Simulation summary

At the HSEsol level, RbSbS3 [#4] shows a calculated energy gap of 2.5 eV.
According to r2SCAN+U, Mn2UO6 [P-31m] has a calculated energy gap of 0.0 eV.
At the HSE level, ZrRhBi [#216] shows a calculated energy gap of 1.3 eV.
At the HSEsol level, Na3TaSe4 [#217] shows a calculated energy gap of 2.4 eV.
According to GGA-PBE, KMn2F7 [#2] has a calculated energy gap of 0.3 eV.
At the HSE level, Na3AuO2 [#72] shows a calculated energy gap of 2.4 eV.
At the r²SCAN level, K2AuAs [#152] shows a calculated energy gap of 1.3 eV.
According to r²SCAN, beta-aluminum titanate [#63] has a calculated energy gap of 3.5 eV.
As measured, BiOF (matlockite (PbFCl) type, P4/nmm) has a band gap of 3.6 eV. According to GGA-PBE, bismuth oxyfluoride (BiOF) [#129] has a calculated energy gap of 0.0 eV.
At the HSE level, Ba2SiTe4 [P21/m] shows a calculated energy gap of 1.8 eV.
At the HSE level, Li2Ga2O(BO3)2 [#5] shows a calculated energy gap of 5.8 eV.
According to GGA-PBE, Rb2TaF7 [P-4m2] has a calculated energy gap of 5.6 eV.
According to r²SCAN, YFeO2 [#166] has a calculated energy gap of 0.4 eV.
According to r2SCAN+U, Rb2AgCeF6 [#14] has a calculated energy gap of 1.6 eV.
According to DD-r2SCANH with spin-orbit coupling, Ca2BrCl3 [#224] has a calculated energy gap of 7.3 eV.
At the r2SCAN0 level, Si2O3(SO4) [#8] shows a calculated energy gap of 9.0 eV.